| compound | space group | system | measured | functional | result |
|---|---|---|---|---|---|
| AgVI4 | C2 | - | - | MACE-MPA-0 (machine-learned potential) | θD from the mean sound velocity 68.04 K |
| MgPd2Ag | P4/mmm | - | - | r2SCAN | θD from the mean sound velocity 289.8 K |
| La3CuZrS7 | P6_3 | - | - | r2SCAN | θD from the mean sound velocity 221.6 K |
| RhPtAl2 | P4/mmm | - | - | vdW-DF2 | θD from the mean sound velocity 331.1 K |
| MoRh5 | Cmmm | - | - | PBEsol | θD from the mean sound velocity 510.9 K |
| Co3Ga2B2 | Cmmm | - | - | PBEsol | θD from the mean sound velocity 447.9 K |
| Mg3STe2 | P3m1 | - | - | PBEsol | θD from the mean sound velocity 206.8 K |
| SrCoIn | Pnma | with the lattice vectors of SrIrIn | - | PBEsol | θD from the mean sound velocity 209.8 K |
| ZnB2O4 | I4/m | - | - | PBEsol | θD from the mean sound velocity 561.0 K |
| HfRu2Cu | P4/mmm | - | - | r2SCAN | θD from the mean sound velocity 362.4 K |
| AuNaS | Cmcm | - | - | PBEsol | θD from the mean sound velocity 134.9 K; direction-averaged hole mass mh (harmonic mean) 0.746 m0 |
| LiNaBi2S4 | P2/m | with the lattice vectors of LiNaBi2Se4 | - | PBEsol | θD from the mean sound velocity 207.2 K |
| Ca3STe2 | P-3m1 | - | - | LDA | θD from the mean sound velocity 310.1 K |
| GaAl4BAs6 | P3m1 | - | - | PBEsol | θD from the mean sound velocity 380.2 K |
| SrCF | C2/m | - | - | HSE06 | θD from the mean sound velocity 281.1 K |
| zinc-blende SrO | - | - | SrO (rock salt, Fm-3m): Debye temperature 438.1 K (298 K, from elastic constants, Hill average of single-crystal elastic constants, ultrasonic pulse) | rigid-ion Morse (force field) | θD from the mean sound velocity 142.2 K |